Computed values

(110) aluminum antimonide surface, 6.6 Å thick film; rSCAN; electron affinity (EA): 4.97 eV [experiment: electron affinity = 3.65 eV (single crystal, (110) face, photoelectric threshold minus gap)]
half-Heusler ZrCoSb (F-43m), (110) surface, 4.3 Å film; DFT (PBE); electron affinity (EA): 3.68 eV
(100) tetragonal hafnium oxide surface, 10.7 Å thick film; DFT (PBEsol); electron affinity (EA): 2.00 eV [experiment: HfO2 (phase not stated): electron affinity = 2.5 eV]
(112̄0) ordered AlP₀.₆As₀.₄ surface (R3m, no. 160), 5.9 Å thick film; DFT (PBEsol); electron affinity (EA): 5.21 eV
HSi (P3̄m1, no. 164), ultrathin sheet, 5L; DFT (r2SCAN); electron affinity (EA): 3.00 eV
(112̄0) ferroelectric lithium tantalate surface, 10.3 Å thick film; DFT (PBEsol); electron affinity (EA): 3.43 eV
lead titanium chloride (PbTiCl₆) (R3, no. 146), ultrathin sheet, 2L; PBE+D3(BJ) (remark: doubtful); electron affinity (EA): 5.70 eV
(0001) ilmenite-type calcium stannate surface, 5.1 Å thick film; DFT (PBEsol); electron affinity (EA): 1.21 eV
4H-SnS2 (P63mc), sheet, 4 layers; PBE+D3 (remark: doubtful); electron affinity (EA): 5.34 eV [experiment: SnS2 (P-3m1): electron affinity = 4.16 eV (single crystal, 300 K, slight surface contamination, possible band bending, XPS and IPES)]
tetradymite-type Bi₂Se₂Te, ultrathin sheet, 3L; LAK; electron affinity (EA): 4.56 eV
cotunnite-type CaH2 (Pnma), (010) surface, 3.5 Å film; HSE06@PBE; electron affinity (EA): 1.32 eV
(010) beta-platinum(II) iodide surface, 8.5 Å thick film; DFT (PBE); electron affinity (EA): 4.88 eV